Simulation summary

When oldhamite (CaS) is calculated with BLYP, the highest zone-center phonon frequency with LO-TO splitting is 328 cm-1 and the LO phonon frequency at Γ is 328 cm-1. In the lab, CaS (Fm-3m) shows a zone-centre LO phonon of 342 cm⁻¹.
When calcite-type FeBO₃ (R3̄c) is calculated with PBE+U, the highest zone-center phonon frequency with LO-TO splitting is 1302 cm-1.
We ran MS2 on honeycomb IrLi₂O₃ (remark: the same as without the splitting, since it is a metal in MS2) and found that its highest zone-center phonon frequency with LO-TO splitting is 627 cm-1.
We ran r2SCAN+rVV10 on 1T-ZrSe₂ and found that its highest zone-center phonon frequency with LO-TO splitting is 264 cm-1.